DFT results

1. orthorhombic GaInPSb (space group Pmm2), +2% equibiaxial strain in (100): DFT (r2SCAN) calculated band gap 0.00 eV
2. cubic TiPH (space group F-43m): PBEsol+DMFT calculated band gap 0.00 eV